Formula	Space group	System	Functional	Result
EuGe2-type CaSi2	P-3m1	-	revPBE	density of states N(E) averaged over approximately EF ± 0.2 eV 0.181 states/eV per atom; average electron speed at the Fermi level 6.339 10⁵ m/s
vanadium molybdenum carbide VMoC	No. 156	biaxial ε∥ = -1%, (11-20) plane	rev-vdW-DF2	density of states N(E) averaged over approximately EF ± 0.2 eV 0.483 states/eV per atom; average electron speed at the Fermi level 4.648 10⁵ m/s; E(ε) − E(0) 4.033 meV atom⁻¹; average in-plane stress (tensile positive) -5.702 GPa